Simulation summary

Calculations on Y6CSe5 (C2/m) with OFR2 yield a DOS near EF (about ±0.4 eV) of 0.415 states/eV per atom.
Calculations on a neutral Ru vacancy (14-fold site) in Hf5Ru6Sn (Immm) (24-atom cell) with r2SCAN meta-GGA yield a DOS near EF (about ±0.4 eV) of 0.323 states/eV per atom.
Calculations on the neutral Ge vacancy (V_Ge) in Sc3Ag4Ge2 (P31m) (27-atom cell, μi = μi(pure element)) with DFT (PBEsol) yield a formation energy of 2.50 eV.
With DFT (PBEsol), we obtain for Mn3ReAu4Ga8 (Fmm2) a cell volume per atom of 15.4 Å³ per atom.
With DFT (PBEsol), we obtain for a ScRu4Sn3(100) slab (I4/mmm) (9.0 Å thick) (remark: doubtful) a DOS near EF (about ±0.2 eV) of 0.792 states/eV per atom.
With HSE06 hybrid DFT, we obtain for a slab cut parallel to the (010) plane of Y2Ni2Sn (ca. 11 Å thick, outermost nickel exchanged for gold) a DOS near EF (about ±0.2 eV) of 0.479 states/eV per atom.
With r2SCAN meta-GGA, we obtain for TiCr3CuTe8 (R3m) a calculated energy gap of 0.00 eV.
With r2SCAN meta-GGA, we obtain for a Pd-for-Cu substitution (Pd_Cu) in MgPtCuIn (F-43m) (sublattice concentration 1/8) a substitution energy E_sub of -1.11 eV.
With BEEF-vdW, we obtain for Ti substituting for V (next to 8 V) in V7Co (Im-3m) (1 in 28) a DOS near EF (about ±0.4 eV) of 1.395 states/eV per atom.
With DFT (PBEsol), we obtain for ZrNiSi (P6_3mc) (remark: without LO-TO splitting) a highest phonon wavenumber at q = 0 (without LO–TO splitting) of 362 cm⁻¹.
With r2SCAN meta-GGA, we obtain for a Si-for-Co substitution (Si_Co) in Heusler FeCo2Ge (sublattice concentration 1/16) a DOS near EF (about ±0.4 eV) of 0.452 states/eV per atom, a near-EF spin polarization of -38.17 %, a net μ_spin per cell of 47.72 Bohr magnetons and a largest on-site spin moment of 3.187 Bohr magnetons.
With r2SCAN meta-GGA, we obtain for a Se-for-Te substitution (Se_Te) in CuSbTe (P2_13) (sublattice concentration 1/8) an a of 6.521 Å, an average bond length at the dopant site (4 nearest neighbors) of 2.651 Å and a lattice volume change on a per-atom basis of -1.253 %.